DFT results

rev-vdW-DF2 run on reaction Ru(C6H6)(tmm)* → Ru(cyclo[CCHCHCHCHCH])(tmm)* + H* on Ru(0001) precovered with 10.1 O per nm², 1.59 nm² cell, tmm: trimethylenemethane finished: d(C–H) at the transition state for the bond being cleaved = 1.71 Å, magnitude of the TS imaginary frequency with the slab atoms held fixed = 850 1/cm, net Bader charge of the adsorbate at the transition state = 0.20 e, ΔZPE‡ (forward) = -0.17 eV
rev-vdW-DF2 run on reaction chd* → cyclo[CH2CHCHCHCHCH]* + H* on Rh(111) precovered with 1.9 acac per nm², 1.57 nm² cell, acac: acetylacetonate, chd: 1,3-cyclohexadiene finished: d(C–H) at the transition state for the bond being cleaved = 1.38 Å, magnitude of the TS imaginary frequency with the slab atoms held fixed = 439 1/cm, net Bader charge of the adsorbate at the transition state = 0.08 e, ΔZPE‡ (forward) = -0.11 eV
rev-vdW-DF2 run on cyclo[CCCH₂CH₂CCHCH₂CH₂]* + O* → cyclo[CCCH₂CH₂CCCH₂CH₂]* + OH* on Ir(100) finished: d(C–H) at the transition state for the bond being cleaved = 1.27 Å, forming H-O bond distance at the TS = 1.38 Å, magnitude of the TS imaginary frequency with the slab atoms held fixed = 1110 1/cm, net Bader charge of the adsorbate at the transition state = -1.07 e, ΔZPE‡ (forward) = -0.13 eV